β-Si3N4(0001) terminated with 6.0 NH2 and 6.0 NH groups per nm², reaction N-H* + Sb(NMe2)3 → N-Sb(NMe2)2* + HNMe2 (first ligand exchange), surface supercell of 1.50 nm²; HSE06-D3(BJ)//r2SCAN+rVV10 (remark: r2SCAN+rVV10 missed its lab check on barriers); E_a from the adsorbed state 0.93 eV; ΔE_TS with reactants at infinite separation as reference 0.12 eV; barrier for the back reaction of the adsorbed products 0.35 eV